Computed values

4H-carborundum, fluorine–silicon defect pair (Fᵢ–Si_C), on the quasi-cubic site of C, net spin 1 μB at charge +2 and 0 μB at charge +1, in a metastable form at charge +1; DD-r²SCAN (remark: one charge is never the lowest (negative U); such values missed their lab check); emission FWHM at 0 K for electron capture in charge state +2 0.50 eV
dissociation of H from adsorbed AlH₃(N(CH₃)₃), leaving AlH₂(N(CH₃)₃)* with H* also adsorbed, on the Al/Ru-terminated (110) facet of RuAl; rev-vdW-DF2 (remark: this method missed its lab check; it probably has a faster way to split); activation energy (E_a) relative to the adsorbed reactant state 0.07 eV; apparent activation energy relative to the gas-phase reactant -3.64 eV